{"compound": "orthorhombic VGe3O8", "space_group": "Immm, orthorhombic", "method": "r2SCAN meta-GGA", "mean interatomic distance between vanadium and its 6 nearest neighbouring atoms [Å]": 1.918}
{"compound": "Ca3WO6", "space_group": "R-3", "method": "HSE06 hybrid DFT", "crystal density [g/cc]": 4.755, "average distance from each atom to its closest neighbor [Å]": 2.039, "length of lattice vector a [Å]": 9.375, "lattice parameter c [Å]": 11.01, "mean interatomic distance between tungsten and its 6 nearest neighbouring atoms [Å]": 1.926}
{"compound": "monoclinic Nb2S5", "space_group": "C2/c, monoclinic", "method": "GW (G0W0 from PBE)", "theoretical band gap E_g [eV]": 0.95}
{"compound": "Hf2Zr2S7Te", "space_group": "Pm", "system": "Se substituting for S (site 3 of 7), 1 in 14", "method": "DFT-LDA", "remark": "doubtful: it includes the strain energy of another functional's geometry", "energy of substitution [eV]": 0.59}